DFT results

* Zr2NbAu [P4/mmm]: r2SCAN-L near-Fermi-level density of states (DOS, window half-width ≈ 0.2 eV) 1.017 states/eV per atom, mean Fermi speed 3.672 10⁵ m/s
* LaScC [Pmmn]: optB88-vdW near-Fermi-level density of states (DOS, window half-width ≈ 0.2 eV) 1.042 states/eV per atom